Simulation summary

A15 Mo3Ga by DFT (r2SCAN) → theoretical band gap 0.00 eV; vs observed: band gap 0 eV (A15, a metal, no gap)
CrP (Pnma) by DFT (r2SCAN) → theoretical band gap 0.00 eV
Tb2MnSe4 (Fd-3m) by hybrid DFT (HSE06) (remark: 4f levels left out) → theoretical band gap 1.94 eV
Sr2CdO2Cl2 (C2/m) by HSEsol → theoretical band gap 4.78 eV
B2 CaCd by DFT (r2SCAN) → theoretical band gap 0.00 eV
AgGa3As2Te2 (P-4m2) by hybrid DFT (HSE06) → theoretical band gap 0.76 eV
Th2O(PO4)2 (Cmce) by hybrid DFT (HSE06) → theoretical band gap 6.95 eV
Gd3As2Te (P-3m1) by hybrid DFT (HSE06) → theoretical band gap 0.00 eV
Sr2GeO4 (P-3m1) by hybrid DFT (HSE06) → theoretical band gap 4.19 eV
BiCo2O6 (P4_2/mnm) by DFT (r2SCAN) → theoretical band gap 0.00 eV
AgCu2PS4 (Pmn2_1) by hybrid DFT (HSE06) → theoretical band gap 2.48 eV
Zr2O(AsO4)2 (C2/m) by DD-r2SCANH with spin-orbit coupling → theoretical band gap 7.94 eV
Sr3TeO6 (P21/c) by hybrid DFT (HSE06) → theoretical band gap 5.15 eV
SrIr2Si2 (I4/mmm) by revTPSS → theoretical band gap 0.00 eV
CsMgP (P4/nmm) by hybrid DFT (HSE06) → theoretical band gap 1.97 eV
Bi2TeS2 (R-3m) by HSE06+D3 → theoretical band gap 1.68 eV